Simulation summary

amorphous InGaZnO4, H atom (of a hydroxyl; nearest O at 0.973 and 2.13 Å; its O has In at 2.24 Å (which has 5 O), In at 2.28 Å (6 O), In at 2.40 Å (5 O)) at interstitial H (charge -1; as a hydroxyl; nearest metals Zn at 2.4 Å, Zn at 2.6 Å, In at 2.8 Å, In at 2.8 Å and In at 2.9 Å) | r2SCAN meta-GGA (remark: such values missed their lab check, which had only other elements; a learned potential made the glass; it may ionize in a larger cell; metals trap two of the electrons, and in HSE06 such forms are almost never as stable as charge +1) | quadrupole coupling C_Q of ²H 0.276 MHz | field-gradient asymmetry η 0.04
amorphous In-Zn-O with In:Zn = 5:1, H atom (of a hydroxyl; nearest O at 1.012 and 1.64 Å; its O has In at 2.14 Å (which has 5 O), Zn at 2.46 Å (5 O), In at 2.48 Å (6 O), In at 2.52 Å (6 O)) at interstitial H (charge -1; as a hydroxyl; nearest metals In at 2.6 Å, In at 2.7 Å, In at 2.8 Å, In at 2.9 Å and In at 2.9 Å) | LAK on r²SCAN geometries (remark: such values missed their lab check, which had only other elements; a learned potential made the glass; it may ionize in a larger cell; metals trap two of the electrons, and in HSE06 such forms are almost never as stable as charge +1; includes a lasting rearrangement of the glass) | quadrupole coupling C_Q of ²H 0.165 MHz | field-gradient asymmetry η 0.07